Calculated properties

orthorhombic Ca₇Sn₃O₂ [Cmmm] was studied in r²SCAN, where its density equals 3.94 g/cm³. rhombohedral Sn₃Bi₂As₆ [R3m] was studied in r2SCAN+rVV10, where its density equals 7.41 g/cm³. Within r²SCAN, La2NiZn7 [P-4m2] is found to have a density of 7.02 g/cm³. Within r²SCAN, BaLaBiCuO5 [P4mm] is found to have a density of 7.17 g/cm³. Within r²SCAN, ZrSiAs [Pnma] (remark: elastically unstable) is found to have a density of 5.92 g/cm³. Within r²SCAN, tetragonal La₂Pd₂Zn [P4/mbm] (remark: elastically unstable) is found to have a density of 7.78 g/cm³. tetragonal CaGa₈ [I4/mmm] was studied in r²SCAN, where its density equals 5.77 g/cm³. monoclinic Ba₃Fe₂ScO₈ [P2/c] was studied in r2SCAN+U, where its density equals 5.27 g/cm³. Within r²SCAN, InGaHfF6 [C2] is found to have a density of 4.45 g/cm³. Within r²SCAN, MgNi4Ge6 [I-42m] is found to have a density of 6.89 g/cm³. Within r2SCAN+rVV10, orthorhombic Sr₂GeTeSe₅ [Cmc2₁] is found to have a density of 5.12 g/cm³. Within r2SCAN+rVV10, monoclinic C₁₂H₁₂BrP [C2/m] is found to have a density of 1.57 g/cm³.